| crystal | case | method | remark | core-level Hf 4f binding-energy shift (relative to the perfect crystal) [eV] | initial-state part of the Hf 4f shift (relative to the perfect crystal) [eV] | final-state (screening) part of the Hf 4f shift (relative to the perfect crystal) [eV] |
|---|---|---|---|---|---|---|
| m-HfO2 | N_{i}–N_{i} center, charge 0, atom: Hf with 7 O at 2.09 to 2.26 Å and 2 N at 2.26 to 2.72 Å, 2.3 Å from the defect | r2SCAN ΔSCF | such values missed their lab check, which had only other elements; the frozen core may make Hf's shifts 10 to 20% too large | 0.32 | 0.40 | -0.08 |